Computed values

Ga4AlP4As (space group I-4m2), (100) face, thickness t = 5.8 Å | PET-OMAD-S (machine-learned potential) | γ_surf: 0.89 J/m2
PdNi3 (space group C2/m), (010) surface, 5.2 Å film | DFT-LDA | magnetic moment per atom: 0.63 μ_B/atom
Hf3S2SeTe3 (space group R3), two-dimensional structure, 2 ML | HSE06+D3(BJ) | theoretical band gap: 0.41 eV
SrBi2O6 (space group P-31m), hafnium replacing bismuth (HfBi), on 1 of 6 sublattice sites | DD-r2SCANH | theoretical HOMO-LUMO gap: 0.000 eV | total magnetic moment per cell: 1 μB | maximum site-projected spin moment: 0.167 μB
Ag2Ga2TeSe3 (space group Fmm2) | HSE06 hybrid DFT (remark: doubtful: it includes the strain energy of another functional's geometry) | formation energy from the elements: -0.50 eV atom⁻¹
ordered Zr0.25Ti0.75Au (space group P4mm), neutral interstitial oxygen atom (O_i), 32-atom host supercell | r2SCAN meta-GGA | DOS within ~0.4 eV of E_F: 0.523 states/eV per atom
Al2Te5 (space group C2/m), two-dimensional structure, 2 ML | r2SCAN+D3(BJ) | theoretical band gap: 1.37 eV
Nb5Sn (space group C2/m), antimony replacing tin (SbSn), on 1 of 4 sublattice sites | HSE06 hybrid DFT | DOS within ~0.4 eV of E_F: 0.622 states/eV per atom
Cu4CrFeSi2Se8 (space group Amm2) | r2SCAN meta-GGA (remark: doubtful) | maximum site-projected spin moment: 3.801 μB
TaCo (space group Cmcm) | HSE06 hybrid DFT | theoretical band gap: 0.00 eV
ordered AlAs0.5Sb0.5 (space group P3m1) | r2SCAN meta-GGA | m_e*: 0.22 mₑ
ordered Sc0.75In0.25N (space group I4/mmm) | r2SCAN meta-GGA | theoretical widest gap in the density of states around E_F: 0.997 eV | theoretical HOMO-LUMO gap: 0.997 eV